{"formula": "the reaction Al(N(CH3)2)2(iPr-amd)* → Al(N(CH3)2)2* + iPr-amd* on Al/Co-terminated CoAl(110)", "case": "iPr-amd: N,N'-diisopropylacetamidinate", "xc": "harmonic transition-state theory on rev-vdW-DF2", "remark": "this method missed its lab check on barriers", "200 °C forward rate constant, log10(k/s⁻¹)": 11.0, "300 °C forward rate constant, log10(k/s⁻¹)": 11.2, "400 °C forward rate constant, log10(k/s⁻¹)": 11.3, "300 °C reverse rate constant per site at unit coverages, log10(k/s⁻¹)": 6.5, "log10 of the probability of reaction per surface impingement from the gas at 300 °C": 0.0}
{"formula": "loss of one H atom from adsorbed CH3CH2CHC to the Ru(10-15) surface, leaving CH3CHCHC* and H*", "xc": "harmonic transition-state theory on RPBE//rev-vdW-DF2", "200 °C forward rate constant, log10(k/s⁻¹)": 10.5, "300 °C forward rate constant, log10(k/s⁻¹)": 10.9, "400 °C forward rate constant, log10(k/s⁻¹)": 11.1, "300 °C reverse rate constant per site at unit coverages, log10(k/s⁻¹)": 5.7}
{"formula": "reaction Mo(N(CH3)2)* → Mo(CH3NCH2)* + H* on Mo(110)", "xc": "harmonic transition-state theory on optB88-vdW//rev-vdW-DF2", "remark": "the same calculation in rev-vdW-DF2 missed its lab check on barriers", "200 °C forward rate constant, log10(k/s⁻¹)": 5.8, "300 °C forward rate constant, log10(k/s⁻¹)": 7.0, "400 °C forward rate constant, log10(k/s⁻¹)": 7.9, "300 °C reverse rate constant per site at unit coverages, log10(k/s⁻¹)": 0.7}
{"formula": "Rh(PF3)3* fragmentation step giving Rh(PF3)2* + PF3* on an Rh(111) slab", "xc": "harmonic transition-state theory on r²SCAN+rVV10//rev-vdW-DF2", "remark": "the same calculation in rev-vdW-DF2 missed its lab check on barriers; a bond is so stretched that an adsorbate may be little more than its pieces; the path may not begin at the reactant's pose; no saddle, as the path falls straight to the products; the slab's lower magnetic state isn't used", "200 °C forward rate constant, log10(k/s⁻¹)": 11.0, "300 °C forward rate constant, log10(k/s⁻¹)": 11.3, "400 °C forward rate constant, log10(k/s⁻¹)": 11.5}
{"formula": "reaction SiN(CH3)2* → N(CH3)2* + Si* on Si-terminated hexagonal MoSi2(10-11)", "xc": "harmonic transition-state theory on optB88-vdW//rev-vdW-DF2", "remark": "the same calculation in rev-vdW-DF2 missed its lab check on barriers", "200 °C forward rate constant, log10(k/s⁻¹)": 3.3, "300 °C forward rate constant, log10(k/s⁻¹)": 4.9, "400 °C forward rate constant, log10(k/s⁻¹)": 5.9, "300 °C reverse rate constant per site at unit coverages, log10(k/s⁻¹)": 6.2}
{"formula": "splitting of chemisorbed WOCl3 into adsorbed WCl3 and an oxygen adatom on Si-terminated WSi2(112) with the tetragonal structure", "xc": "harmonic transition-state theory on rev-vdW-DF2", "remark": "this method missed its lab check on barriers; the surface itself rearranges; the saddle has no imaginary mode on a rigid slab; further bonds break past the saddle", "200 °C forward rate constant, log10(k/s⁻¹)": 11.0, "300 °C forward rate constant, log10(k/s⁻¹)": 11.3, "400 °C forward rate constant, log10(k/s⁻¹)": 11.6, "300 °C reverse rate constant per site at unit coverages, log10(k/s⁻¹)": 1.9}
{"formula": "loss of one H atom from adsorbed SiH2CH3 to the Ni(111) surface, leaving SiHCH3* and H*", "xc": "harmonic transition-state theory on rev-vdW-DF2", "remark": "this method missed its lab check on barriers", "200 °C forward rate constant, log10(k/s⁻¹)": 13.0, "300 °C forward rate constant, log10(k/s⁻¹)": 13.1, "400 °C forward rate constant, log10(k/s⁻¹)": 13.1, "300 °C reverse rate constant per site at unit coverages, log10(k/s⁻¹)": 10.3}
{"formula": "surface reaction CH3OH(a) → CH3(a) + OH(a) over Si-terminated PtSi(011) (axes b < a < c)", "xc": "harmonic transition-state theory on optB88-vdW//rev-vdW-DF2", "remark": "the same calculation in rev-vdW-DF2 missed its lab check on barriers", "200 °C forward rate constant, log10(k/s⁻¹)": 6.9, "300 °C forward rate constant, log10(k/s⁻¹)": 8.1, "400 °C forward rate constant, log10(k/s⁻¹)": 9.0, "300 °C reverse rate constant per site at unit coverages, log10(k/s⁻¹)": -14.3, "log10 of the probability of reaction per surface impingement from the gas at 300 °C": -1.6}